Within HSE06, tetragonal Zr$_{2}$N$_{2}$Po (P4$_{2}$/nmc) is found to have a theoretical band gap E$_{g}$ of 0.86 eV.
Within HSE06, cubic iridium(III) sulfate (Ia$\bar{3}$d) is found to have a theoretical direct band gap of 3.87 eV, a theoretical band gap including spin-orbit coupling of 3.80 eV, a density ρ of 5.59 g/cc and a formation energy ΔE$_{cp}$ relative to the most competing phases of 68 meV atom⁻¹.
NaGeON (Pna21) was studied in HSE06, where its V/N equals 13.0 Å³ per atom.
Within r²SCAN+U, tetragonal VTiSbO$_{6}$ (P$\bar{4}$2$_{1}$m) is found to have a V/N of 10.9 Å³ per atom.